compound; case; theory; remark; log10 of the uptake rate ratio of Mo(110) to SiO2 at 250 °C; log10 of the uptake rate ratio of Mo(110) to SiO2 at 400 °C
bare molybdenum(110) versus amorphous SiO2, OH coverage 4.1 nm⁻²; "initial uptake of MoOCl4 after the inhibitor 3-hexyne (100 Pa; a full layer wherever it stays), precursor pressure of 10 Pa"; transition-state theory on r2SCAN+rVV10 (no better than guessing on published processes); "this method missed its lab check on sticking probabilities; first steps on ideal surfaces, not a film's selectivity; one patch of a glass that a learned potential made; the slab has a lower form; this approach missed its lab check on selectivity; uptake on Mo(110) is rough"; 1.2; 1.7